Computed values

gas-phase DI channel e⁻ + SiCl<sub>3</sub>(SH) → 2e⁻ + SiCl<sub>2</sub>(SH)⁺ + Cl / ωB97M-V//ωB97X-D3(BJ) (remark: not checked against measurements) / thermochemical reaction threshold ΔE(0 K): 11.98 eV
pristine Ru(0001) slab, band of the torsion of CH3 bonded to three Ru (one mode per cell) at the reacting site before the step Me* + H* → CH4 (earlier: CH4 dissociates at a bond to H), 1.0 nm² surface cell / rev-vdW-DF2 (remark: not checked against measurements) / absolute IR intensity A per cell (E-field perpendicular to the surface): 0.6 km/mol
the gas-phase reaction SiI3OC(CH3)(CHC(CH3)(O)) → CH3CCC(CH3)O + SiI3OH / r2SCAN+rVV10//PBE0-D3(BJ) (remark: not checked against measurements) / heat of reaction, ΔH, at 298 K: 168.2 kJ mol⁻¹
isolated Sn adatom on the bare GaN(10-10) surface, no reaction with the surface / HSE06+D3(BJ)//r2SCAN+rVV10 (remark: the same calculation in r2SCAN+rVV10 missed its lab check) / E<sub>bind</sub> vs. free atom (> 0 if bound): 2.94 eV
WF6 adsorbed on amorphous SiO2 with 4.1 Si-CH3 per nm², coverage 0.69 per nm², intact / r2SCAN+rVV10 (remark: one small patch, and a learned potential made the glass) / net charge of the adsorbed species by Bader partitioning: -0.05 e / vacuum level shift upon adsorption: 0.06 eV
Ir<sub>65</sub>Si<sub>35</sub> (amorphous), melt-and-quench method / DFT-PBEsol (remark: not fully relaxed; a learned potential made the glass) / typical nearest Si–Si distance: 2.83 angstrom / typical nearest-neighbour distance from Si to Ir: 2.36 angstrom / typical nearest Ir–Ir distance: 2.69 angstrom
amorphous In-Ga-Zn oxide (In:Ga:Zn = 3:1:1), Ga atom (with a share of the trapped electrons; neighbours O at 1.87, 1.91 and 1.95 Å; nearest metal In at 2.63 Å; 1.64 Å from the defect) at an O vacancy holding one H (charge -1; as H on metal; the missing O was bonded to 2 In and 2 Zn; nearest metals Ga at 1.6 Å, In at 1.6 Å, Zn at 2.1 Å, Ga at 3.2 Å and Zn at 3.4 Å) / LAK ΔSCF on r2SCAN geometries (remark: not checked against measurements; a learned potential made the glass; it may ionize in a larger cell; metals trap two of the electrons, and in HSE06 such forms are almost never as stable as charge +1; without the cell's charged background, about 0.2 eV higher per unit of positive charge) / E<sub>B</sub>(Ga 2p) − ⟨E<sub>B</sub>(Ga 2p, defect-free film)⟩: -0.44 eV
gas-phase dissociation ZrF4(OMe2) → ZrF4 + Me2O / r2SCAN-D4//ωB97X-D3(BJ) (remark: not checked against measurements) / bond dissociation energy D_0: 0.84 eV
N-covered Al(111) at a coverage of 7.3 N atoms/nm², starting from the clean surface, reaction NH3(g) → N(surface) + 3/2 H2(g), 0.83 nm² supercell / rev-vdW-DF2//r2SCAN+rVV10 (remark: r2SCAN+rVV10 missed its lab check; a rebuilt layer, which a real surface needn't reach) / average ΔE of reaction over the coverage range from zero to the present coverage: -0.80 eV
bare (110) face of NiAl, F atom (bonded to C) of intact adsorbed CF, θ = 1.08 nm⁻² / r2SCAN ΔSCF on r2SCAN+rVV10 geometries (remark: its lab check passed, but had no case like this; at best metastable, as a reacted form is lower) / E<sub>B</sub>(F 1s) (E<sub>F</sub> = 0, calibrated to one experimental line): 684.84 eV
rhodium aluminide in Pm-3m, #221, freestanding (100) thin film (t = 3.13 nm), atomic layers: 21, termination: Al on both faces / PBEsol on rescaled r2SCAN geometries / largest atomic moment, m<sub>max</sub>: 0.12 μB / min. on-site moment μ<sub>min</sub> (negative if antiparallel to μ<sub>max</sub>): -0.12 μB / signed sum of atomic magnetic moments in the 21-atom cell: 0.00 μB
gaseous SiF(OMe)2, name: fluorodimethoxosilicon / binary-encounter-Bethe (BEB) theory on Hartree-Fock orbitals with an ωB97M-V threshold (remark: not checked against measurements) / σ<sub>ion</sub> (total, electron impact, 10 eV): 0.174 Å² / σ<sub>ion</sub> (total, electron impact, 12 eV): 0.373 Å² / σ<sub>ion</sub> (total, electron impact, 15 eV): 0.984 Å² / σ<sub>ion</sub> (total, electron impact, 20 eV): 2.79 Å² / σ<sub>ion</sub> (total, electron impact, 30 eV): 6.46 Å² / σ<sub>ion</sub> (total, electron impact, 50 eV): 10.1 Å²
InGaZnO<sub>4</sub> quenched into the amorphous state at 270 K ps⁻¹, H atom (neighbours Ga at 1.57 Å (which has 3 O); nearest O at 2.37 and 2.68 Å) at interstitial H (charge -1; as H on metal; nearest metals Ga at 1.6 Å, Ga at 2.3 Å, In at 2.5 Å, Ga at 3.0 Å and Ga at 3.2 Å) / HSE06 on r2SCAN geometries (remark: such values missed their lab check, which had only other elements; a learned potential made the glass; usually not the lowest form at this charge) / C_Q(²H): 0.074 MHz / EFG asymmetry parameter η: 0.17
BeO in P63mc, slip by 1/3[2-1-10] on (0001), in the shuffle set / HSE06 on r2SCAN geometries (remark: not checked against measurements) / γ<sub>us</sub> (normal and lateral relaxation): 2741 mJ/m²
an isolated pair of neutral O and Hg atoms, lowest electronic state found, classical scattering by the repulsive part of the potential, by centre-of-mass energy / scalar-relativistic MP2 (remark: not checked against measurements) / diffusion cross-section Q⁽¹⁾ at E = 100 eV: 3.12 Å² / diffusion cross-section Q⁽¹⁾ at E = 300 eV: 1.91 Å² / diffusion cross-section Q⁽¹⁾ at E = 1000 eV: 0.992 Å² / diffusion cross-section Q⁽¹⁾ at E = 3000 eV: 0.480 Å²
lone molybdenum adatom on suspended monolayer 1H-WSe<sub>2</sub> with one oxygen dopant replacing an Se atom of the upper face / HSE06+rVV10 on r2SCAN+rVV10 geometries (remark: the same calculation in r2SCAN+rVV10 missed its lab check) / saddle-point energy for passing through, measured from the free-atom limit: 0.17 eV / transition-state energy for passing through the sheet, relative to an adatom on the pristine sheet: 0.92 eV
amorphous indium zinc oxide with an atomic In:Zn ratio of 2:1, Zn atom (bonded to 4 O; 3.12 Å from the defect) at an O vacancy holding two H (charge 0; as two H on metals; the missing O was bonded to 2 In and 2 Zn; nearest metals In at 2.1 Å, Zn at 2.2 Å, Zn at 2.3 Å, In at 2.3 Å and Zn at 3.3 Å) / HSE06 on r2SCAN geometries (remark: such values missed their lab check; a learned potential made the glass) / ⁶⁷Zn quadrupole coupling constant (C_Q): -22.7 MHz
ZrSb2 in Pnnm, r2SCAN structure, axes c < a < b / HSE06 + Boltzmann transport with a constant mean free path (remark: not checked against measurements) / orbital contribution to the transverse MR ratio (3-axis avg., B·λ = 100 T·nm): 3.5 % / orbital contribution to the transverse MR ratio (3-axis avg., B·λ = 1000 T·nm): 110 % / longitudinal orbital magnetoresistance Δρ/ρ at Bℓ = 100 T nm, averaged over three axes: 1.1 % / longitudinal orbital magnetoresistance Δρ/ρ at Bℓ = 1000 T nm, averaged over three axes: 16 %
a (100) superlattice of rutile TiO2 and ZrO2, 2 and 2 cation planes in turn, stress-free, space group Pc, the ideal rutile cell's axes, single domain at 0 K and fixed strain / DFT (LDA) (remark: the same calculation in r2SCAN+rVV10 missed its lab check; the cell is polar, so this may be a frozen ferroelectric's response; undoped rutile TiO2 comes out much too soft) / lowest principal value of the static dielectric constant κ: 36.2 / middle eigenvalue of ε<sub>static</sub>: 43.1 / largest principal static dielectric constant: 49.4
the gas-phase reaction WO2F2 + SiH4 → WO2HF + SiH3F / r2SCAN-D4//PBE0-D3(BJ) (remark: not checked against measurements) / ΔH‡ (298 K), one step, relative to separated reactants: 63.3 kJ mol⁻¹
PhSH adsorbed on Si0.5Ge0.5(100)-(2×1), with one H on each dimer atom, non-dissociative adsorption, θ = 0.82 nm⁻² / r2SCAN+rVV10 (remark: one random arrangement of the alloy) / surface deformation energy: 0.01 eV / E<sub>def</sub>(adsorbate): 0.00 eV / interaction energy between the deformed adsorbate and the deformed surface: -0.43 eV / nonlocal dispersion contribution to the adsorption energy: -0.30 eV
bare TiN(100), tricarbonyl(trimethylenemethane)ruthenium adsorbed on a full inhibitor layer of hexafluoroacetylacetone (enol) (bound by Hhfac → C5HO2F6* + ½ H2; 2.8 per nm²), 1.78 nm² cell, gas at 10 Pa / transition-state theory on optB88-vdW//r2SCAN+rVV10 (remark: not checked against measurements; its electronic state is in doubt; with estimated vibrations) / log10 of the equilibrium fractional coverage by the intact molecule at 250 °C, ignoring reactions: -9.1
gaseous RhHF2 / PBE0-D3(BJ) / total dipole moment: 0.36 D / HOMO energy, E<sub>HOMO</sub>: -8.24 eV / calculated ΔE<sub>HOMO</sub>-LUMO: 3.49 eV / zero-point vibrational energy: 26.6 kJ mol⁻¹ / standard absolute molar entropy, 298 K: 292 J/(mol K) / harmonic vibrational frequency of the most intense IR band: 718 cm^-1
surface-hydroxylated m-ZrO<sub>2</sub>(-111) (4.5 OH_br/nm²), surface O atom (bonded to 2 H and Zr; donating an H bond to O; 0.9 Å above the adsorbate-free surface's top heavy atom) beside reacted CF3COOH (split into C2F3O2 (on Zr) and H (on O)), θ = 0.75 nm⁻² / PBEsol ΔSCF on r2SCAN+rVV10 geometries (remark: its lab check passed, but had no case like this; other products may be lower) / O 1s core-level binding energy (CLBE, from the surface's pre-adsorption vacuum level, aligned to one measured peak): 538.27 eV / O 1s core-level shift with respect to the substrate line: 3.44 eV
reaction Rh(MeCp)* + H* → Rh* + MeCpH* on Rh(111), MeCpH: 1-methylcyclopentadiene / rev-vdW-DF2 (remark: the saddle is only one stage's, and another may be higher; DFT didn't follow the whole path) / length of the breaking Rh-C bond in the transition state: 2.04 angstrom / forming C-H bond distance at the TS: 1.46 angstrom / transition-state imaginary-mode wavenumber with immobile slab atoms, sign dropped: 848 cm^-1 / net atomic Bader charges summed over the adsorbate in the transition state: -0.10 e / ZPE correction to E<sub>a</sub>,fwd: -0.09 eV
β-Si<sub>3</sub>N<sub>4</sub>(0001) slab capped with 6.0 NH<sub>2</sub>/nm² and 6.0 NH/nm², etch step (*N)2(*NH)SiF + PF5(g) → (*N)2SiF2···*NH(PF4) (PF5 adding across the Si-N back bond (to *NH)), cell area 1.50 nm² / r2SCAN+rVV10 (remark: this method missed its lab check on barriers; a higher saddle may lie on the way; other bonds change too; the saddle covers only a later part of the step; the saddle covers only part of the step) / energy barrier for the reverse reaction: 0.12 eV
alpha-quartz germanium oxide, B<sub>i</sub>, using elemental reference phases for the atomic chemical potentials / DFT-HSE06 (remark: a lower state may be missing; not checked against measurements) / E<sub>form</sub> at the VBM (q = +3): -8.46 eV / E<sub>form</sub> at the VBM (q = -1): 6.20 eV
gaseous GeMe3(CH2Ph), name: (benzyl)trimethylgermane / B2GP-PLYP-D3(BJ)//ωB97X-D3(BJ) (remark: not checked against measurements) / vertical ionisation energy (VIE): 8.28 eV / adiabatic ionisation potential (AIP): 7.82 eV
AlH(CH<sub>3</sub>)<sub>2</sub>Cl* + CoCl* -> AlH(CH<sub>3</sub>)Cl* + Co(CH<sub>3</sub>)Cl* on Al/Co-terminated CoAl (110) / r2SCAN+rVV10//rev-vdW-DF2 (remark: this method puts whole depositions too far uphill; the energy of spin polarization is rev-vdW-DF2's; the program warned about an electronic state; the slab's lower magnetic state isn't used) / reaction energy for separately adsorbed reactants and products: -0.50 eV
one CO molecule on free-standing monolayer h-BN with a triangular nine-atom hole (six B and three N) whose 9 rim atoms each carry one H / RPBE-D3(0) on r2SCAN+rVV10 geometries (remark: r2SCAN+rVV10 missed its lab check on the few such cases measured; partly strain, at r2SCAN+rVV10's lattice constant) / barrier to pass through the sheet from its deepest physisorption well: 0.15 eV / energy barrier from the in-pore well to the highest point of the permeation path: 0.152 eV
m-HfO<sub>2</sub>(-111) (clean), reaction HfCl4 → HfCl3* + Cl* (dissociative adsorption), 1.31 nm² supercell / transition-state theory on r2SCAN+rVV10 (remark: this method missed its lab check on barriers; a lower path may exist) / log10[k(100 °C)/s⁻¹], starting from the adsorbed state: 1.3 / log10[k(200 °C)/s⁻¹], starting from the adsorbed state: 3.7 / log10[k(300 °C)/s⁻¹], starting from the adsorbed state: 5.2 / log10[k(400 °C)/s⁻¹], starting from the adsorbed state: 6.3
the gas-phase reaction Ir(hfac)(C2H4)2 + H2 → IrH(C2H4)2 + Hhfac, hfac: hexafluoroacetylacetonato / transition-state theory on r2SCAN-D4//PBE0-D3(BJ) (remark: not checked against measurements; the saddle lies below the separated products; oxidative addition wasn't searched) / log10 of the pseudo-first-order rate constant in s⁻¹ at 100 Pa of co-reactant and 200 °C: -5.7 / log10 of the pseudo-first-order rate constant in s⁻¹ at 100 Pa of co-reactant and 300 °C: -3.9 / log10 of the pseudo-first-order rate constant in s⁻¹ at 100 Pa of co-reactant and 400 °C: -2.7